compound	case	method	remark	result
Ge(100)-2×1 covered by OH and H (one each per dimer), same-side OH arrangement along the dimer row	reaction O-H* + MoO2Cl2 → O-MoO2Cl* + HCl (first ligand exchange), 1.28 nm² slab cell	r2SCAN+rVV10	-	TS distance between the H and Cl atoms that become bonded 1.42 Å; TS distance between the Mo and O atoms that become bonded 1.97 Å; d(O–H) at the TS (bond cleaved) 1.38 Å; d(Mo–Cl) at the TS (bond cleaved) 2.86 Å; νi(TS), lower bound 304 cm-1
amorphous InGaZnO₄ with 6.9×10¹⁴ OH/cm²	reaction O-H* + HfCl4 → O-HfCl3* + HCl, lateral cell area: 1.16 nm²	r2SCAN+rVV10	one patch of a glass that a learned potential made; the slab has a lower form	H–Cl separation at the saddle point for the bond that forms 1.61 Å; Hf–O separation at the saddle point for the bond that forms 1.96 Å; dTS(O–H) of the bond cleaved in the reaction 1.14 Å; dTS(Hf–Cl) of the bond cleaved in the reaction 3.69 Å; lower bound on the imaginary frequency along the reaction coordinate at the transition state 49 cm-1; zero-point energy correction to the transition-state energy relative to the separated reactants -0.05 eV